crystal	space group	functional	result
K2ZnSe2O6	R-3m	DFT-r2SCAN	K 3p electron count per atom (filled states) 6.0; centroid of the occupied K 3p PDOS (E_VBM = 0) -11.70 eV; Zn 3d electron count per atom (filled states) 10; centroid of the occupied Zn 3d PDOS (E_VBM = 0) -4.01 eV; Se 4p electron count per atom (filled states) 2.2; centroid of the occupied Se 4p PDOS (E_VBM = 0) -4.55 eV
Sc3Ir2Pd	P4/mmm	DFT-r2SCAN	Sc 3d electron count per atom (filled states) 1.8; Sc 3d-band center vs. EF (occupied states) -2.95 eV; Ir 5d electron count per atom (filled states) 8.1; Ir 5d-band center vs. EF (occupied states) -3.19 eV; Pd 4d electron count per atom (filled states) 9.3; Pd 4d-band center vs. EF (occupied states) -3.70 eV
FeCu3La2Sr2O10	Pbam	r²SCAN+U	La 5d electron count per atom (filled states) 1.2; La 5d-band center vs. EF (occupied states) -3.05 eV; La 4f electron count per atom (filled states) 0.2; La 4f-band center vs. EF (occupied states) -2.02 eV; Cu 3d electron count per atom (filled states) 9.2; Cu 3d-band center vs. EF (occupied states) -3.78 eV
Nb2CuSe4S2	C2/m	r²SCAN+rVV10	Cu 3d electron count per atom (filled states) 9.5; Cu 3d-band center vs. EF (occupied states) -3.71 eV; Nb 4d electron count per atom (filled states) 4.0; Se 4p electron count per atom (filled states) 4.3; Se 4p-band center vs. EF (occupied states) -3.18 eV; S 3p electron count per atom (filled states) 4.4
Fr2S2	Immm	r²SCAN+rVV10	S 3p electron count per atom (filled states) 4.9; centroid of the occupied S 3p PDOS (E_VBM = 0) -2.28 eV
AgLaCaSi3	Fmmm	DFT-r2SCAN	Si 3p electron count per atom (filled states) 3.1; Si 3p-band center vs. EF (occupied states) -3.29 eV
PdRuHf2Sb2	I-42d	DFT-r2SCAN	Hf 5d electron count per atom (filled states) 2.9; centroid of the occupied Hf 5d PDOS (E_VBM = 0) -2.32 eV; Ru 4d electron count per atom (filled states) 7.6; centroid of the occupied Ru 4d PDOS (E_VBM = 0) -2.12 eV; Pd 4d electron count per atom (filled states) 9.2; centroid of the occupied Pd 4d PDOS (E_VBM = 0) -4.25 eV
MnRb2F5	P4/mmm	r²SCAN+U	Rb 4p electron count per atom (filled states) 6.0; centroid of the occupied Rb 4p PDOS (E_VBM = 0) -9.15 eV; Mn 3d electron count per atom (filled states) 4.8; centroid of the occupied Mn 3d PDOS (E_VBM = 0) -3.51 eV; F 2p electron count per atom (filled states) 5.7; centroid of the occupied F 2p PDOS (E_VBM = 0) -3.52 eV
BiHfIrO6	P-31c	DFT-r2SCAN	Ir 5d electron count per atom (filled states) 6.4; Ir 5d-band center vs. EF (occupied states) -4.50 eV; O 2p electron count per atom (filled states) 4.9; O 2p-band center vs. EF (occupied states) -3.99 eV
Au4LaGe2	Cmmm	DFT-r2SCAN	Ge 4s electron count per atom (filled states) 1.4; Ge 4s-band center vs. EF (occupied states) -9.32 eV; Ge 4p electron count per atom (filled states) 3.0; Ge 4p-band center vs. EF (occupied states) -4.00 eV
Y6Pt2Te3S	C2/m	r²SCAN+rVV10	Y 4d electron count per atom (filled states) 2.0; Y 4d-band center vs. EF (occupied states) -3.01 eV; Pt 5d electron count per atom (filled states) 8.9; Pt 5d-band center vs. EF (occupied states) -3.85 eV; Te 5s electron count per atom (filled states) 1.7; Te 5s-band center vs. EF (occupied states) -12.13 eV
α-nitrate of potash	Pnma	DFT-r2SCAN	K 3p electron count per atom (filled states) 6.0; centroid of the occupied K 3p PDOS (E_VBM = 0) -11.24 eV; N 2p electron count per atom (filled states) 1.8; centroid of the occupied N 2p PDOS (E_VBM = 0) -7.65 eV; O 2p electron count per atom (filled states) 4.5; centroid of the occupied O 2p PDOS (E_VBM = 0) -2.99 eV
RaBePO4F	Cc	DFT-r2SCAN	P 3p electron count per atom (filled states) 1.1; centroid of the occupied P 3p PDOS (E_VBM = 0) -4.71 eV; O 2p electron count per atom (filled states) 5.1; centroid of the occupied O 2p PDOS (E_VBM = 0) -2.36 eV; F 2p electron count per atom (filled states) 5.7; centroid of the occupied F 2p PDOS (E_VBM = 0) -2.84 eV
ZnCdTlCl5	C2/c	r²SCAN+rVV10	Tl 6s electron count per atom (filled states) 2.0; centroid of the occupied Tl 6s PDOS (E_VBM = 0) -2.52 eV; Tl 6p electron count per atom (filled states) 0.7; Cd 4d electron count per atom (filled states) 10; centroid of the occupied Cd 4d PDOS (E_VBM = 0) -6.97 eV; Zn 3d electron count per atom (filled states) 10
NiLi2Cs2F6	C2/m	r²SCAN+U	Cs 5p electron count per atom (filled states) 5.9; centroid of the occupied Cs 5p PDOS (E_VBM = 0) -5.20 eV; Ni 3d electron count per atom (filled states) 8.1; centroid of the occupied Ni 3d PDOS (E_VBM = 0) -1.64 eV; F 2p electron count per atom (filled states) 5.8; centroid of the occupied F 2p PDOS (E_VBM = 0) -1.94 eV
Pt5YGe2	Immm	DFT-r2SCAN	Y 4d electron count per atom (filled states) 1.9; Y 4d-band center vs. EF (occupied states) -3.23 eV; Pt 5d electron count per atom (filled states) 9.0; Pt 5d-band center vs. EF (occupied states) -3.89 eV; Ge 4s electron count per atom (filled states) 1.4; Ge 4s-band center vs. EF (occupied states) -10.12 eV
AlInSc4N2	P-6m2	DFT-r2SCAN	Al 3p electron count per atom (filled states) 2.4; Al 3p-band center vs. EF (occupied states) -1.96 eV; N 2p electron count per atom (filled states) 4.2; N 2p-band center vs. EF (occupied states) -4.10 eV
TiRb2I4F2	C2/m	r²SCAN+rVV10	F 2p electron count per atom (filled states) 5.5; centroid of the occupied F 2p PDOS (E_VBM = 0) -4.85 eV
Zn3La3Ge2	Cmcm	DFT-r2SCAN	La 5d electron count per atom (filled states) 2.3; La 5d-band center vs. EF (occupied states) -1.74 eV; La 4f electron count per atom (filled states) 0.1; La 4f-band center vs. EF (occupied states) -1.43 eV; Zn 3d electron count per atom (filled states) 9.9; Zn 3d-band center vs. EF (occupied states) -7.23 eV
Zn3Sc2La3	Immm	DFT-r2SCAN	La 5d electron count per atom (filled states) 2.7; La 5d-band center vs. EF (occupied states) -1.49 eV; La 4f electron count per atom (filled states) 0.2; La 4f-band center vs. EF (occupied states) -0.85 eV; Sc 3d electron count per atom (filled states) 1.8; Sc 3d-band center vs. EF (occupied states) -0.91 eV
MnSrCs2Cl6	Fm-3m	r²SCAN+U+rVV10	Cs 5p electron count per atom (filled states) 6.0; centroid of the occupied Cs 5p PDOS (E_VBM = 0) -6.62 eV; Mn 3d electron count per atom (filled states) 5.2; centroid of the occupied Mn 3d PDOS (E_VBM = 0) -2.39 eV; Cl 3p electron count per atom (filled states) 5.8; centroid of the occupied Cl 3p PDOS (E_VBM = 0) -1.75 eV
MgK2HF3	Immm	DFT-r2SCAN	K 3p electron count per atom (filled states) 6.0; centroid of the occupied K 3p PDOS (E_VBM = 0) -11.88 eV; H 1s electron count per atom (filled states) 1.7; centroid of the occupied H 1s PDOS (E_VBM = 0) -0.54 eV; F 2p electron count per atom (filled states) 5.8; centroid of the occupied F 2p PDOS (E_VBM = 0) -3.24 eV
C10H8N8	P-1	r²SCAN+rVV10	C 2p electron count per atom (filled states) 2.5; centroid of the occupied C 2p PDOS (E_VBM = 0) -5.36 eV; H 1s electron count per atom (filled states) 0.6; centroid of the occupied H 1s PDOS (E_VBM = 0) -6.16 eV; N 2p electron count per atom (filled states) 3.4; centroid of the occupied N 2p PDOS (E_VBM = 0) -4.12 eV
Y2MnInC	P4/mmm	DFT-r2SCAN	In 5p electron count per atom (filled states) 2.5; In 5p-band center vs. EF (occupied states) -1.76 eV; C 2p electron count per atom (filled states) 3.5; C 2p-band center vs. EF (occupied states) -2.73 eV
TaAm2ScO7	Imma	DFT-r2SCAN	Ta 5d electron count per atom (filled states) 2.3; centroid of the occupied Ta 5d PDOS (E_VBM = 0) -6.10 eV; O 2p electron count per atom (filled states) 4.9; centroid of the occupied O 2p PDOS (E_VBM = 0) -4.44 eV
PaNiBa2O6	Fm-3m	r²SCAN+U	Pa 5f electron count per atom (filled states) 1.7; Pa 5f-band center vs. EF (occupied states) -2.41 eV; O 2p electron count per atom (filled states) 4.9; O 2p-band center vs. EF (occupied states) -2.55 eV
Ga2Ti4CO	P-3m1	DFT-r2SCAN	Ti 3d electron count per atom (filled states) 2.8; Ti 3d-band center vs. EF (occupied states) -2.28 eV; Ga 4s electron count per atom (filled states) 1.2; Ga 4s-band center vs. EF (occupied states) -6.24 eV; Ga 4p electron count per atom (filled states) 2.3; Ga 4p-band center vs. EF (occupied states) -2.91 eV
C11H12O2S2	P21	r²SCAN+rVV10	S 3p electron count per atom (filled states) 2.8; centroid of the occupied S 3p PDOS (E_VBM = 0) -4.89 eV
NiSr2	C2/m	r²SCAN+rVV10	Ni 3d electron count per atom (filled states) 9.1; Ni 3d-band center vs. EF (occupied states) -1.70 eV
ZnTiZrHf	P4mm	DFT-r2SCAN	Zn 3d electron count per atom (filled states) 9.9; Zn 3d-band center vs. EF (occupied states) -7.30 eV
Sn3Ir4ScSr2	P-4m2	DFT-r2SCAN	Sn 5p electron count per atom (filled states) 2.9; Sn 5p-band center vs. EF (occupied states) -3.42 eV
NbLiFr2S4	P-1	r²SCAN+rVV10	Nb 4d electron count per atom (filled states) 3.9; S 3p electron count per atom (filled states) 4.8; centroid of the occupied S 3p PDOS (E_VBM = 0) -1.33 eV